Calculated properties

Ti diffusion along the coincidence interface of Rh(111) with N-terminated TiN(111), matched at 16:13 surface cells, rotated by 13.9°, TiN strained by -0.4% and -0.4% by RPBE (remark: the same calculation in r2SCAN missed its lab check; an idealized interface) → energy barrier for migration along [-101] of the pair formed by Ti on a Rh site and a Rh vacancy 1.79 eV, energy barrier for migration along [1-21] of the pair formed by Ti on a Rh site and a Rh vacancy 1.79 eV